r2SCAN+rVV10 run on α-Al2O3(1-102) (hydroxylated, terminal OH: 4.1 nm⁻², bridging OH: 4.1 nm⁻²), band of the O-H stretch of weakly hydrogen-bonded OH bonded to Al (one mode per cell) at the reacting site after the step O-H* + HfCl4 → O-HfCl3* + HCl, 1.2 nm² per periodic cell (remark: such values missed their lab check in r2SCAN+rVV10; the product may have lower forms) finished: ν̃_harm = 3838 1/cm, vibrational wavenumber in the harmonic approximation with hydrogen exchanged for deuterium = 2793 1/cm
RPBE run on Ru on the Si site at the (113) twin boundary in C54 TiSi2, 1 solute atom per 0.72 nm², axes chosen with a < b < c (remark: not checked against measurements) finished: min E_seg vs. substitutional solute in bulk TiSi2 (E_seg < 0: segregation favored) = -2.25 eV
LC-ωPBE-D3(BJ)/SMD//B3LYP-D4 run on H2PO4⁻-assisted hydrolysis of the Si–N bond in Si(NHSiH3)3-NH2 (a silicon nitride cluster model) in aqueous solution, 3 added explicit waters, c(etchant) = 1 mol/L, along the associative path (remark: this method missed its lab check; the change with temperature is unreliable; another of the molecules may react from a side branch more easily; ωB97M-V's Si-N barriers are far below those from measured etch rates) finished: per-bond log10 TST rate (rate in s⁻¹) for 1 M etchant at T = 80 °C = 5.2
DFT (PBEsol) run on polar orthorhombic (Pca21) Hf0.75Zr0.25O2 with Y on 12.5% of the cation sites and compensating vacancies on 3.12% of the O sites, stress-free, one quasi-random Hf21Zr7Y4O62 cell finished: cell length a = 5.244 Å, unit-cell parameter b = 5.063 Å, c-axis length = 5.111 Å